DFT results

According to LAK, BaIr2P2 (space group I4/mmm) (r2SCAN structure) has a mean Fermi velocity vF of 5.69 ×10⁵ m/s.
According to r²SCAN, a Zn atom (bonded to 4 O at 1.94 to 2.05 Å) in InGaZnO4 (amorphous, low density, 5.24 g/cm³) (undefected host, quenched structure no. 3) (remark: such values missed their lab check; a learned potential made the glass) has a ⁶⁷Zn quadrupole coupling C_Q (eQV_zz/h) of 29.8 MHz and a ηQ of 0.48.
At the PBEsol on r2SCAN+rVV10 geometries level, a free-standing HfO2 slab (parent phase: tetragonal P42/nmc, orientation: (001), cation layers: 6) (top and bottom surfaces each with 4 H2O added per 25 Å², Miller indices of the 3.6 × 3.6 × 5.2 Å cell) (remark: the same calculation in r2SCAN+rVV10 missed its lab check; the film left that phase as it relaxed, and what it became depends on the search) shows a reaction energy per H2O taken up by the bare film (negative if exothermic) of -1.120 eV.
According to scalar-relativistic LDA, an isolated neutral Ca–Pt atom pair (lowest state found, head-on (180° c.m. scattering), c.m. energies) (remark: not checked against measurements) has a distance of closest approach r0 at E = 300 eV of 0.849 angstrom, a distance of closest approach r0 at E = 1000 eV of 0.626 angstrom and a distance of closest approach r0 at E = 3000 eV of 0.444 angstrom.
According to rev-vdW-DF2, CO on CO-precovered Mo(110) (precoverage 8.9 nm⁻²) (slab area 1.12 × 10⁻¹⁴ cm² per cell) (remark: this method missed its lab check on clean surfaces) has a ΔE_ads (negative for stable adsorption) of -1.72 eV and a change in adsorption energy relative to the clean surface (positive = weaker binding) of 0.26 eV.
At the PBEsol ΔSCF on r2SCAN+rVV10 geometries level, a Si atom (in Cl3Si; bonded to 3 Cl, and to O of the surface) of the adsorbed product of the step O-SiMe3* + SiCl4 → O-SiCl3* + SiMe3Cl (earlier: SiMe3(NMe2) binds at O-H and loses NMe2 as HNMe2) on α-cristobalite SiO2(101) surface with 4.9 single silanol groups per nm² (θ = 0.61 nm⁻²) (remark: its lab check passed, but had no case like this; the product may have lower forms) shows a Si 2p3/2 core-level binding energy (CLBE, from the surface's pre-adsorption vacuum level, aligned to one measured peak) of 109.33 eV and a Si 2p3/2 CLS relative to the substrate component of 0.93 eV.
At the PBE0-D3(BJ)/SMD//B3LYP-D4 level, the aqueous cleavage of the Si-N bond of Si(NH2)2(OH)-NHSiH3 (a cluster model of silicon nitride) by HF with HCl (3 further explicit waters, etchant at 1 mol/L, its parts already together, an alternative to the lowest path found, associative path) (remark: this method missed its lab check; the vibrations don't confirm a saddle; ωB97M-V's Si-N barriers are far below those from measured etch rates) shows an activation free energy at 25 °C (largest rise from the reactants or any earlier minimum) of 43.0 kJ/mol.
At the detailed balance with unit sticking on rev-vdW-DF2 level, Al(CH3)2Cl* on Ru(0001) (remark: this method missed its lab check on binding energies; some starts fell apart, so it may be short-lived) shows a base-10 logarithm of the desorption rate constant in s⁻¹ at 200 °C of -1.3, a base-10 logarithm of the desorption rate constant in s⁻¹ at 300 °C of 2.1 and a base-10 logarithm of the desorption rate constant in s⁻¹ at 400 °C of 4.4.